First-principles data

r²SCAN+U run on spinel CrFeO4Zn (Imma), temp. 600 K finished: cubic anharmonicity of the forces at classical thermal amplitudes as a percentage of the harmonic term = 22, Γ_4ph as a percentage of Γ_total for heat-carrying phonons = 9, tunnelling contribution as a percentage of thermal conductivity = 5
r²SCAN+rVV10 run on UOBr3 (P42/mnm), at 300 K finished: cubic anharmonicity of the forces at classical thermal amplitudes as a percentage of the harmonic term = 19, Γ_4ph as a percentage of Γ_total for heat-carrying phonons = 16, tunnelling contribution as a percentage of thermal conductivity = 5
r²SCAN+rVV10 run on AlK6Na3Sb4 (P6_3/mmc), temp. 300 K finished: cubic anharmonicity of the forces at classical thermal amplitudes as a percentage of the harmonic term = 26, Γ_4ph as a percentage of Γ_total for heat-carrying phonons = 9, tunnelling contribution as a percentage of thermal conductivity = 21
r²SCAN+U run on CoPdTeO6 (P-31c), at 300 K finished: cubic anharmonicity of the forces at classical thermal amplitudes as a percentage of the harmonic term = 12, Γ_4ph as a percentage of Γ_total for heat-carrying phonons = 5, tunnelling contribution as a percentage of thermal conductivity = 2
r²SCAN+rVV10 run on As4Ga2Sr3 (C2/c), temp. 300 K finished: cubic anharmonicity of the forces at classical thermal amplitudes as a percentage of the harmonic term = 19, Γ_4ph as a percentage of Γ_total for heat-carrying phonons = 8, tunnelling contribution as a percentage of thermal conductivity = 11
r²SCAN run on LiMg2ReN4 (Pmn21), at 300 K finished: cubic anharmonicity of the forces at classical thermal amplitudes as a percentage of the harmonic term = 15, Γ_4ph as a percentage of Γ_total for heat-carrying phonons = 4, tunnelling contribution as a percentage of thermal conductivity = 2
r²SCAN run on SrNb2O4 (Pbcm), at 300 K finished: cubic anharmonicity of the forces at classical thermal amplitudes as a percentage of the harmonic term = 11, Γ_4ph as a percentage of Γ_total for heat-carrying phonons = 3, tunnelling contribution as a percentage of thermal conductivity = 1
r²SCAN run on chalcopyrite As2SiZn (I-42d), temp. 300 K finished: cubic anharmonicity of the forces at classical thermal amplitudes as a percentage of the harmonic term = 16, Γ_4ph as a percentage of Γ_total for heat-carrying phonons = 9, tunnelling contribution as a percentage of thermal conductivity = 1
r²SCAN run on AlPt2SbZr2 (I-42d), temp. 300 K finished: cubic anharmonicity of the forces at classical thermal amplitudes as a percentage of the harmonic term = 13, Γ_4ph as a percentage of Γ_total for heat-carrying phonons = 3, tunnelling contribution as a percentage of thermal conductivity = 3
r²SCAN run on BaY2Si2O7F2 (P-1), at 600 K finished: cubic anharmonicity of the forces at classical thermal amplitudes as a percentage of the harmonic term = 20, Γ_4ph as a percentage of Γ_total for heat-carrying phonons = 12, tunnelling contribution as a percentage of thermal conductivity = 32
r²SCAN run on BaHo2O5Pd (P4/mbm), temp. 300 K finished: cubic anharmonicity of the forces at classical thermal amplitudes as a percentage of the harmonic term = 15, Γ_4ph as a percentage of Γ_total for heat-carrying phonons = 8, tunnelling contribution as a percentage of thermal conductivity = 15
r²SCAN run on TlP5 (Pmc21), at 300 K finished: cubic anharmonicity of the forces at classical thermal amplitudes as a percentage of the harmonic term = 16, Γ_4ph as a percentage of Γ_total for heat-carrying phonons = 20, tunnelling contribution as a percentage of thermal conductivity = 18
r²SCAN+rVV10 run on Se2TlY (R-3m), temp. 300 K finished: cubic anharmonicity of the forces at classical thermal amplitudes as a percentage of the harmonic term = 21, Γ_4ph as a percentage of Γ_total for heat-carrying phonons = 19, tunnelling contribution as a percentage of thermal conductivity = 4
r²SCAN+U run on CoCrO6W (P4_2nm), temp. 300 K finished: cubic anharmonicity of the forces at classical thermal amplitudes as a percentage of the harmonic term = 14, Γ_4ph as a percentage of Γ_total for heat-carrying phonons = 3, tunnelling contribution as a percentage of thermal conductivity = 1
r²SCAN run on Cd2MgS3 (Imm2), temp. 300 K finished: cubic anharmonicity of the forces at classical thermal amplitudes as a percentage of the harmonic term = 23, Γ_4ph as a percentage of Γ_total for heat-carrying phonons = 18, tunnelling contribution as a percentage of thermal conductivity = 1
r²SCAN+rVV10 run on Pt2Se6Sn (C2/m), temp. 600 K finished: cubic anharmonicity of the forces at classical thermal amplitudes as a percentage of the harmonic term = 22, Γ_4ph as a percentage of Γ_total for heat-carrying phonons = 11, tunnelling contribution as a percentage of thermal conductivity = 1
r²SCAN+rVV10 run on spinel MgSc2Te4, temp. 300 K finished: cubic anharmonicity of the forces at classical thermal amplitudes as a percentage of the harmonic term = 21, Γ_4ph as a percentage of Γ_total for heat-carrying phonons = 11, tunnelling contribution as a percentage of thermal conductivity = 4
r²SCAN run on FeGeOS (Pca2_1), temp. 300 K finished: cubic anharmonicity of the forces at classical thermal amplitudes as a percentage of the harmonic term = 22, Γ_4ph as a percentage of Γ_total for heat-carrying phonons = 14, tunnelling contribution as a percentage of thermal conductivity = 12
r²SCAN run on AcAsO2Ti (Cmcm), temp. 300 K finished: cubic anharmonicity of the forces at classical thermal amplitudes as a percentage of the harmonic term = 17, Γ_4ph as a percentage of Γ_total for heat-carrying phonons = 19, tunnelling contribution as a percentage of thermal conductivity = 5
r²SCAN run on MgO (P6_3mc), temp. 300 K finished: cubic anharmonicity of the forces at classical thermal amplitudes as a percentage of the harmonic term = 17, Γ_4ph as a percentage of Γ_total for heat-carrying phonons = 4, tunnelling contribution as a percentage of thermal conductivity = 0.00
r²SCAN run on Pt2GaCrO8 (Cmmm), at 600 K finished: cubic anharmonicity of the forces at classical thermal amplitudes as a percentage of the harmonic term = 16, Γ_4ph as a percentage of Γ_total for heat-carrying phonons = 9, tunnelling contribution as a percentage of thermal conductivity = 3
r²SCAN run on K2SbB3O8 (P21/c), at 600 K finished: cubic anharmonicity of the forces at classical thermal amplitudes as a percentage of the harmonic term = 19, Γ_4ph as a percentage of Γ_total for heat-carrying phonons = 33, tunnelling contribution as a percentage of thermal conductivity = 63
r²SCAN+rVV10 run on Cl8EuSr3 (I4/mmm), temp. 300 K finished: cubic anharmonicity of the forces at classical thermal amplitudes as a percentage of the harmonic term = 23, Γ_4ph as a percentage of Γ_total for heat-carrying phonons = 10, tunnelling contribution as a percentage of thermal conductivity = 15
r²SCAN+U run on α-NaFeO2 (R-3m), at 600 K finished: cubic anharmonicity of the forces at classical thermal amplitudes as a percentage of the harmonic term = 24, Γ_4ph as a percentage of Γ_total for heat-carrying phonons = 13, tunnelling contribution as a percentage of thermal conductivity = 7
r²SCAN+rVV10 run on CrPSSe3 (C2/m), temp. 300 K finished: cubic anharmonicity of the forces at classical thermal amplitudes as a percentage of the harmonic term = 17, Γ_4ph as a percentage of Γ_total for heat-carrying phonons = 5, tunnelling contribution as a percentage of thermal conductivity = 1
r²SCAN+U run on Ba2FeNbO6 (Fm-3m), temp. 300 K finished: cubic anharmonicity of the forces at classical thermal amplitudes as a percentage of the harmonic term = 15, Γ_4ph as a percentage of Γ_total for heat-carrying phonons = 9, tunnelling contribution as a percentage of thermal conductivity = 9
r²SCAN run on 21H-CSi, temp. 600 K finished: cubic anharmonicity of the forces at classical thermal amplitudes as a percentage of the harmonic term = 15, Γ_4ph as a percentage of Γ_total for heat-carrying phonons = 3, tunnelling contribution as a percentage of thermal conductivity = 2
r²SCAN run on SrCa2O3 (P-3m1), at 300 K finished: cubic anharmonicity of the forces at classical thermal amplitudes as a percentage of the harmonic term = 15, Γ_4ph as a percentage of Γ_total for heat-carrying phonons = 7, tunnelling contribution as a percentage of thermal conductivity = 3
r²SCAN run on apatite-type Ba5ClO15Os3, temp. 300 K finished: cubic anharmonicity of the forces at classical thermal amplitudes as a percentage of the harmonic term = 17, Γ_4ph as a percentage of Γ_total for heat-carrying phonons = 10, tunnelling contribution as a percentage of thermal conductivity = 29
r²SCAN run on TeZr (P-6m2), temp. 600 K finished: cubic anharmonicity of the forces at classical thermal amplitudes as a percentage of the harmonic term = 20, Γ_4ph as a percentage of Γ_total for heat-carrying phonons = 10, tunnelling contribution as a percentage of thermal conductivity = 0.00
r²SCAN run on GaO24P6Sb3 (R3), temp. 600 K finished: cubic anharmonicity of the forces at classical thermal amplitudes as a percentage of the harmonic term = 18, Γ_4ph as a percentage of Γ_total for heat-carrying phonons = 41, tunnelling contribution as a percentage of thermal conductivity = 55
r²SCAN+rVV10 run on MnS6Ta2 (C2/m), temp. 300 K finished: cubic anharmonicity of the forces at classical thermal amplitudes as a percentage of the harmonic term = 14, Γ_4ph as a percentage of Γ_total for heat-carrying phonons = 4, tunnelling contribution as a percentage of thermal conductivity = 1